Calculated properties

## BiScTe3 (R3m), sheet, 2 layers
rev-vdW-DF2 results
remark: doubtful
cleaving energy: 0.42 J/m²

## 2H-WTe2 (No. 194), two-dimensional structure, 2 monolayers
r2SCAN+rVV10 results
cleaving energy: 0.38 J/m²

## As1 Br1 Cd1 Hg1 (No. 51), two-dimensional structure, thickness 1 layer
rVV10 results
cleaving energy: 0.42 J/m²

## Co1 S1 Se1 (No. 156), two-dimensional structure, 3 monolayers
DFT-LDA results
cleaving energy: 0.68 J/m²